| compound | case | theory | E_kin,⊥(GaF) at t = 87.95 fs [eV] | E_kin,⊥(GaF) at t = 106.66 fs [eV] | E_kin,⊥(GaF) at t = 123.94 fs [eV] |
|---|---|---|---|---|---|
| rearranged form of bare β-Ga2O3(010), then modified (O replaced by 2 F: 0.7 per nm²) | recoil ejection of GaF from the surface, kick along the outward normal to the group GaF as a whole with ligands that it shared with its neighbours, which has 3 Ga-O and 1 F-Ga bonds to the surface and whose Ga lies 0.53 Å below the highest atom, 1.37 nm² cell at 0 K, one trajectory after a recoil of 16.23 eV | r²SCAN molecular dynamics | 3.76 | 3.49 | 3.37 |